crystal  case  theory  result
P21/c HfO2  clamped to the polar phase's (011) plane at +1% biaxial strain, in its own lowest orientation  r2SCAN+rVV10  mean Born effective charge of Hf 5.16 e; mean Born effective charge of O -2.58 e
P21/c Hf0.5Zr0.5O2  clamped to the polar phase's (011) plane at -1% biaxial strain, in its own lowest orientation, one quasi-random Hf16Zr16O64 cell  r2SCAN+rVV10  mean Born effective charge of Hf 5.22 e; mean Born effective charge of Zr 5.28 e; mean Born effective charge of O -2.62 e